rev-vdW-DF2 predicts that PbCdBr4 (space group P2/m) has an a of 6.261 Å, a b of 4.156 Å and a unit cell dimension c of 7.408 Å.